Simulation summary

Ni$_{1.25}$Mg$_{0.75}$GeO$_4$ in Fd-3m, random alloy
functional: r2SCAN+U
mean nearest-neighbor Ni–O bond distance: 2.06 Å
mean nearest-neighbor Mg–O bond distance: 2.06 Å

orthorhombic CoSi$_2$Y in Cmcm, (001)-oriented surface, CoSi2Y termination above CoSi2Y
functional: r2SCAN
surface energy: 1.57 J/m^2

rock-salt InTe
functional: r2SCAN+rVV10
In–Te nearest-neighbor distance: 3.10 Å

monoclinic Cu$_2$HgS$_2$SiTe$_2$ in C2, mercury vacancy
functional: r2SCAN with HSE06 band edges
remark: further charges may be stable
number of unpaired electrons per defect of charge -1: 1
number of unpaired electrons per defect of charge -2: 0.00

trigonal O$_6$RuSrTa in P312, (11-22)-oriented surface, O termination above SrRuTaO$_4$, from the bulk band edges
functional: r2SCAN
IP: 6.41 eV

aragonite CCaO$_3$, chlorine-for-oxygen substitution, site 4c at 0.1 0.25 0.58, in the growth that favours it most
functional: r2SCAN with HSE06 band edges
E$_f$(q = +1, E$_F$ = E$_{VBM}$): -0.14 eV
E$_f$(q = 0, E$_F$ = E$_{VBM}$): 3.42 eV
E$_f$(q = -1, E$_F$ = E$_{VBM}$): 6.45 eV

chalcopyrite CuGaTe2 in I-42d, Cu and Ga on each other's sites, charge: 0
functional: r2SCAN+rVV10
energy cost of swapping two nearby atoms: 0.82 eV

triclinic N$_2$OZr$_2$ in P1
functional: r2SCAN
calculated bandgap: 2.09 eV

monoclinic CoS$_4$V$_2$ in C2/m, (100)-oriented surface, a half layer of Co termination above S
functional: r2SCAN
surface relaxation Δz of the outer Co atoms (relative to the slab center, outward positive): -0.49 Å

triclinic BaO$_{16}$V$_8$ in P-1, (001)-oriented surface, 2 O termination above 2 O and 2 V and, on the other side, 2 O termination above 2 V
functional: r2SCAN
averaged surface energy E$_{surf}$: 0.99 J/m^2
mean tensile surface stress averaged over in-plane directions: -0.6 N/m

monoclinic CsFO$_7$P$_2$Si in P2$_1$, arsenic-for-silicon substitution, in the growth that favours it most
functional: r2SCAN with HSE06 band edges
remark: further charges may be stable
defect formation energy with E$_F$ halfway between the VBM and CBM: 0.68 eV

monoclinic HfO$_2$ in P2$_1$/c, lithium interstitial
functional: PBE0
remark: some electrons of Li_i(-1) may be the host's own
trap level E$_t$ − E$_v$ (+/−): 5.82 eV

Sc$_{0.5}$Zr$_{0.5}$Ni$_2$Sn in Fm-3m, random alloy
functional: r2SCAN
mixing energy: 0.7 meV per atom
Ω (regular solution model): 0.010 eV per shared site
calculated density: 8.31 g/cm^3
relative volume deviation from Vegard's law: 0.3 %

tetragonal H$_4$PdRb$_2$ in P4$_2$/mnm, (101)-oriented surface, Rb termination above 2 H
functional: r2SCAN
average surface stress (f$_{xx}$ + f$_{yy}$)/2 (positive in tension): 0.3 N/m

monoclinic Ag$_2$Br$_8$Pd in C2/m
functional: r2SCAN+rVV10
electron affinity of an isolated layer: 6.09 eV
monolayer thickness between outermost atomic centers: 3.54 Å
basal spacing of the crystal: 5.01 Å
d$_{min}$ (interlayer, atom to atom): 3.68 Å

monoclinic O$_{13}$V$_6$ in C2/m, (001)-oriented surface, 2 O termination above O
functional: r2SCAN
average surface stress (f$_{xx}$ + f$_{yy}$)/2 (positive in tension): 3.8 N/m

triclinic Ag$_2$AsCuO$_4$ in P1, magnesium-for-copper substitution, in the growth that favours it most
functional: r2SCAN with HSE06 band edges
defect formation energy with E$_F$ halfway between the VBM and CBM: 0.56 eV

monoclinic ordered Sn$_{0.75}$Ge$_{0.25}$Se in Pm, phosphorus-for-selenium substitution, site 1a at 0.4 0 0.25
functional: HSE06
trap level E$_t$ − E$_v$ (0/−): 0.00 eV
trap depth E$_c$ − E$_t$ (0/−): 0.95 eV

orthorhombic CaMgSi in Pnma, cobalt-for-magnesium substitution, in the growth that favours it most
functional: r2SCAN with HSE06 band edges
E$_f$(q = +1, E$_F$ = E$_{VBM}$): 1.79 eV
E$_f$(q = 0, E$_F$ = E$_{VBM}$): 1.28 eV
E$_f$(q = -1, E$_F$ = E$_{VBM}$): 1.38 eV
E$_f$(q = -2, E$_F$ = E$_{VBM}$): 2.06 eV

rhombohedral BiI$_3$, hydrogen interstitial, in the growth that favours it most
functional: r2SCAN+rVV10 with HSE06 band edges
remark: further charges may be stable
defect formation energy with E$_F$ halfway between the VBM and CBM: 1.71 eV

sulvanite Cu$_3$S$_4$V in P-43m, self-trapped hole
functional: r2SCAN
remark: no self-trapped carrier was found
stabilisation energy of the self-trapped state: 0.00 eV

orthorhombic Ba$_2$Ga$_6$O$_{11}$ in Pnnm, barium vacancy, site 4g at 0.03 0.15 0
functional: r2SCAN with HSE06 band edges
remark: further charges may be stable
number of unpaired electrons per defect of charge -1: 1
number of unpaired electrons per defect of charge -2: 0.00

monoclinic C$_2$H$_9$BKN in P2$_1$/c, nitrogen vacancy
functional: HSE06
trap level E$_t$ − E$_v$ (+/0): 1.60 eV
trap depth E$_c$ − E$_t$ (+/0): 3.42 eV
trap level E$_t$ − E$_v$ (0/−): 3.33 eV
trap depth E$_c$ − E$_t$ (0/−): 1.69 eV

triclinic Mo$_2$RuSe$_4$ in P-1, ruthenium vacancy
functional: r2SCAN with HSE06 band edges
remark: further charges may be stable
trap level E$_t$ − E$_v$ (0/−): 0.17 eV
trap depth E$_c$ − E$_t$ (0/−): 0.74 eV
trap level E$_t$ − E$_v$ (−/2−): 0.79 eV
trap depth E$_c$ − E$_t$ (−/2−): 0.12 eV